## amorphous In-Zn-O with In:Zn = 1:2, O atom (bonded to 3 In and 1 Zn; 2.92 Å from the defect) at an O vacancy holding one H (charge -1; as H on metal; the missing O was bonded to 2 In and 2 Zn; nearest metals Zn at 1.9 Å, In at 1.9 Å, Zn at 2.4 Å, In at 2.6 Å and Zn at 3.0 Å)
LAK on r²SCAN geometries results
remark: such values missed their lab check; a learned potential made the glass; it may ionize in a larger cell; metals trap two of the electrons, and in HSE06 such forms are almost never as stable as charge +1; the sign means little, as η is near 1
C_Q (e²qQ/h) of ¹⁷O: 1.59 MHz

## bare Ta(110), surface Ta atom (bonded to H and 10 Ta; level with the adsorbate-free surface's top heavy atom; one of 2 alike) beside reacted HF (split into F (on Ta) and H (on Ta)), coverage 0.81 per nm²
r²SCAN ΔSCF on r²SCAN+rVV10 geometries results
remark: its lab check passed, but had no case like this; other products may be lower
Ta 4f7/2 core-level binding energy relative to E_F (calibrated against one experimental peak): 21.92 eV
XPS chemical shift of Ta 4f7/2 from the substrate component: 0.35 eV
Ta 4f7/2 BE shift from the substrate line (initial-state part only): 0.43 eV
screening component of the substrate-referenced tantalum 4f7/2 binding-energy shift: -0.08 eV